Computed values

Crystal  Symmetry  Method  Density of states within about 0.4 eV of the Fermi energy [states/eV per atom]
Nb3Mo13  Pm-3m  r2SCAN  0.472